Q: What does DFT (PBEsol) give for Σ3 (112)[1-10] symmetric tilt grain-boundary diffusion of the substitutional S–vacancy pair, vacancy on Rh sites, in CsCl-type RhAl (remark: not checked against measurements)?
A: The segregation energy from the same defect in bulk RhAl (negative if bound) is -1.71 eV.